Computed values

Pb4Te3Se (Pm-3m) / GFN1-xTB (tight binding) / volume 29.2 Å³ per atom
ordered RuGe0.75Si0.25 (R3) / PBE / volume 14.3 Å³ per atom
Si4 Ta1 Ti3 (Pmmm), +0.8% uniaxial strain along [100] / LDA / volume 14.2 Å³ per atom
Hf1 O6 Sr2 Ti1 (P4/mmm), at 9 GPa / PBEsol / volume 12.2 Å³ per atom
NaYBi6 (P4/mmm), +1.5% uniaxial strain along [001] / LDA / volume 28.6 Å³ per atom
YGaAl2N4 (P3m1), -1% uniaxial strain along [0001] / PET-OMat-S+D3(BJ) (machine-learned potential) / volume 12.4 Å³ per atom
Sr2ZrSnO6 (I4/m) / rigid-ion Morse (force field) / volume 13.7 Å³ per atom
Be1 In1 N1 (P21/c) / r²SCAN+D4 / volume 13.2 Å³ per atom
As4 Mn5 Ni1 Sb5 (P4/n) / PBE / volume 18.0 Å³ per atom
Fe1 Mn1 O6 Sb2 (R3), +1% uniaxial strain along [0001] / SevenNet-l3i5 (machine-learned potential) / volume 13.3 Å³ per atom
C2 Cr1 Ta1 (P4/mmm) / PBE / volume 10.3 Å³ per atom
Ga3 N6 Sc2 Y1 (C2), +0.5% biaxial strain in the (010) plane / PET-OMat-S+D3(BJ) (machine-learned potential) / volume 11.1 Å³ per atom